[DFT (PBEsol)] Au4In7Sb (space group P-43m): Voigt–Reuss–Hill shear modulus = 18.13 GPa, Young's modulus E in the Hill approximation = 50.12 GPa, elastic constant C11 = 92.94 GPa, elastic constant C12 = 60.13 GPa, elastic constant C44 = 19.38 GPa, isotropic Poisson ratio (VRH) = 0.382
[DFT (LDA)] Ge5Si2C (space group P3m1): average DOS within approximately ±0.2 eV of the Fermi level = 0.095 states/eV per atom
[DFT (r2SCAN)] Ti₃Cu₄ (space group I4/mmm), biaxially strained by -2% in the (001) plane: magnetic moment per atom = 0.07 μB/atom
[M11-L] MgB₂GeN₄ (space group I-42m) (remark: doubtful): direction-averaged hole mass m_h (harmonic mean) = 0.729 mₑ